the reaction Sc(Me-amd)Cp2* → ScCp2* + Me-amd* on Al/Sc-terminated Al3Sc(111) precovered with 6.9 CH3 per nm² (2.03 nm² cell, Me-amd: N,N'-dimethylacetamidinate) was studied in rev-vdW-DF2 (remark: the layer rearranges into a higher form than its reference, and a lower one may exist; DFT didn't follow the whole path), where its length of the breaking Sc-N bond in the transition state equals 3.66 angstrom, its magnitude of the imaginary frequency at the transition state in the rigid-slab approximation equals 54 cm^-1, its net Bader charge of the adsorbate at the transition state equals -0.51 e and its zero-point vibrational energy correction to the forward reaction barrier equals -0.03 eV.